DFT results

## germanium, complex formed by a substitutional bismuth atom and a substitutional carbon atom, at the measured lattice, charge 0, spin 1/2, about C3v symmetry, nucleus: Ge with 4 Ge at 2.44 to 2.46 Å, 3.65 Å from the atom with the most spin, mean of 3 alike
HSE06 results
remark: the isotropic part lacks core polarization
a$_{iso}$(⁷³Ge): -7.70 MHz
⁷³Ge anisotropic hf coupling A$_{aniso}$ (A∥ = A$_{iso}$ + 2A_aniso): -0.50 MHz